Simulation summary

formula & case & functional & remark & smallest-magnitude principal value of the ⁷⁵As hyperfine tensor [MHz] & principal HFCC A(⁷⁵As), intermediate in magnitude [MHz] & ⁷⁵As A-tensor principal value A3 (ordered by increasing magnitude) [MHz] \\
\hline
ZB GaAs & v_Ga-O_As, charge 0, spin 1, about Cs symmetry, nucleus: As with 4 Ga at 2.45 to 2.47 Å, 4.09 Å from the atom with the most spin, mean of 2 alike & hybrid DFT (HSE06) & the isotropic part lacks core polarization; in a test radical the isotropic part was over 25% off the all-electron value & 0.05 & 0.31 & 21.6 \\